First-principles data

formula	space group	case	functional	remark	work function [eV]	expt.
W (311) surface	Pm3̄n, #223	5.1 Å film	r2SCAN+SOC	-	4.28	W (Im-3m): work function = 4.55 eV ((311) face, 300 K, thermionic electron beam method)
FrRbO₄ (francium rubidium oxide)	C2/m, #12	(010) face, 8.5 Å film	r2SCAN+D3(BJ)-ATM	-	3.66	-
V-Cr compound VCr₃	Cmcm, #63	(010) face, 8.0 Å film	PBEsol	-	4.86	-
Hf4TiC5	-	(100) film, about 7 Å thick ({310} on the underlying cubic axes), with Ge for the outermost C	HSEsol+SOC	-	3.77	-
Fe2Co3Ge	P-3m1	(10-10) surface, 3.4 Å film	HSE06	doubtful: the cells may be in different spin or electronic states, so their differences needn't come from the stated change	4.02	-
PtNi2Cu3	P-6m2	(11-20) surface, 7.7 Å film	PBEsol	-	4.81	-
Pd-Cu-Zn-Al compound PdCuZnAl	P4mm, #99	(110) face, 10.7 Å film	LDA	-	4.80	-
Cs₂NbCl₄I₂ (100) surface	I4/mmm, #139	3.9 Å film	optB88-vdW	doubtful	4.27	-
Bi2Te3	-	As substituting for Te (site 2 of 3) in a sheet, 1 in 18	LDA	-	5.34	-
Zr2AlC	R-3m	(11-20) surface, 4.9 Å film	r2SCAN	-	3.46	-
Fe-Co compound FeCo₅	Cmmm, #65	(010) face, 15.8 Å film	r2SCAN	-	4.36	-
Cu-Al compound Cu₇Al₆	R3̄m, #166	(101̄1) face, 12.4 Å film	r2SCAN+D3(BJ)	-	4.55	-
SrCrMn₂F₈ (strontium chromium manganese fluoride)	Cmmm, #65	(100) face, 10.5 Å film	LDA	not the ground state	4.09	-
Ta-Al compound TaAl₆	I4/mmm, #139	(001) face, 14.3 Å film	PBEsol	-	4.37	-
PtSi	I4/mcm	(100) surface, 8.2 Å film	PBEsol	-	4.67	PtSi (Pnma): work function = 4.97 eV
ScS (scandium sulfide)	P6₃/mmc, #194	(112̄0) face, 7.2 Å film	HSE06	-	2.85	-
Ca₂Cu₂Si (calcium copper silicide)	C2/c, #15	(010) face, 11.0 Å film	vdW-DF2	-	3.47	-
Cs2Ga3	I4/mmm	(101) surface, 11.6 Å film	r2SCAN	-	1.29	-
SrIr₂Si₂ (strontium iridium silicide)	-	slab model of the (100) surface, about 8 Å thick (on the ordered crystal's own axes), with Co for the outermost Ir	HISS	-	3.73	-
Pt-Pd-Zn compound Pt₄PdZn₅	P4/mmm, #123	(110) face, 6.0 Å film	HSE06	-	4.67	-
Y6AuSe5	C2/m	(010) surface, 12.1 Å film	HSE06	-	2.68	-
WMoGe₂ (tungsten molybdenum germanide)	-	slab model of the (112̄0) surface, about 10 Å thick	PBEsol	-	4.42	-
Fe3Co2Ni3	P4mm	(110) surface, 6.9 Å film	HSE06	-	4.12	-
MgHf₄N₅ (magnesium hafnium nitride)	-	slab model of the (001) surface, about 9 Å thick ({100} on the underlying cubic axes), with Cd for the outermost Mg	TASK	-	3.38	-